Simulation summary

| crystal | system | theory | remark | thermochemical reaction threshold ΔE(0 K) [eV] |
|---|---|---|---|---|
| gas-phase dissociative electron attachment e⁻ + MoO2H(iPr-amd) → MoO2(iPr-amd)⁻ + H | iPr-amd: N,N'-diisopropylacetamidinato | r2SCAN-D4//ωB97X-D3(BJ) | not checked against measurements | 1.48 |
| gas-phase dissociative ionization e⁻ + PH2(NMe2) → PH2 + NMe2⁺ (rearranged) + 2 e⁻ | - | B2GP-PLYP-D3(BJ)//ωB97X-D3(BJ) | not checked against measurements | 8.49 |
| MoFCl4⁺ formation from gas-phase MoF2Cl4 (e⁻ + MoF2Cl4 → MoFCl4⁺ + F + 2e⁻) | - | CCSD(T)//ωB97X-D3(BJ) | not checked against measurements; some of this molecule's thresholds have a large triples correction | 12.18 |
| gas-phase ion-pair formation e⁻ + SbMe2(NHtBu) → SbMe(NHtBu)⁺ + CH3⁻ + e⁻ | - | ωB97M-V//ωB97X-D3(BJ) | not checked against measurements | 8.77 |
| the gas-phase dissociative ionization e⁻ + Si(tBu)F3 → Si(tBu)F2⁺ + F + 2 e⁻ | - | CCSD(T)//ωB97X-D3(BJ) | not checked against measurements | 14.37 |
| gas-phase dissociative ionization e⁻ + GaMe2(NMe2) → GaMe2 + NMe2⁺ (rearranged) + 2 e⁻ | - | B2GP-PLYP-D3(BJ)//ωB97X-D3(BJ) | not checked against measurements | 9.21 |
| the gas-phase dissociative ionization e⁻ + GaMe2(nBu) → GaMe2⁺ + nBu + 2 e⁻ | - | CCSD(T)//ωB97X-D3(BJ) | not checked against measurements | 9.10 |
| gas-phase ion-pair formation e⁻ + BMe3(OMe2) → BMe2(OMe2)⁺ + CH3⁻ + e⁻ | - | ωB97M-V//ωB97X-D3(BJ) | not checked against measurements | 8.31 |
| gas-phase dissociative ionization e⁻ + SbMe2(tBu) → SbMe(tBu) + CH3⁺ + 2 e⁻ | - | PBE0-D3(BJ)//ωB97X-D3(BJ) | not checked against measurements | 12.46 |
| gas-phase dissociative electron attachment e⁻ + LaCp2H → LaCp2⁻ + H | - | r2SCAN-D4//ωB97X-D3(BJ) | not checked against measurements; a ground state's spin is unsure | 2.25 |
| the gas-phase dissociative electron attachment e⁻ + TiCl3(dmae) → TiCl2(dmae) + Cl⁻ | dmae: 2-dimethylaminoethoxo | PBE0-D3(BJ)//ωB97X-D3(BJ) | not checked against measurements | -0.05 |
| gas-phase dissociative electron attachment e⁻ + Pt(OH)(dmap) → Pt(OH)⁻ + dmap | dmap: 1-dimethylamino-2-propoxo | ωB97M-V//ωB97X-D3(BJ) | not checked against measurements | 2.36 |
| gas-phase dissociative electron attachment e⁻ + Y(NH2)(NEtMe)2 → Y(NH2)(NEtMe) + NEtMe⁻ | - | B2GP-PLYP-D3(BJ)//ωB97X-D3(BJ) | not checked against measurements | 3.03 |
| gas-phase dissociative electron attachment e⁻ + Co(CO)(NO)(thf) → Co(NO)(thf)⁻ (as loosely held pieces) + CO | thf: tetrahydrofuran | ωB97M-V//ωB97X-D3(BJ) | not checked against measurements; spin-contaminated | 1.02 |
| the gas-phase dissociative ionization e⁻ + AlCl3(thf) → AlCl3 + THF⁺ + 2 e⁻ | thf: tetrahydrofuran | CCSD(T)//ωB97X-D3(BJ) | not checked against measurements | 11.03 |
| gas-phase dissociative ionization e⁻ + Zr(OMe)4(OMe2) → Zr(OMe)4 + Me2O⁺ + 2 e⁻ | - | ωB97M-V//ωB97X-D3(BJ) | not checked against measurements | 10.19 |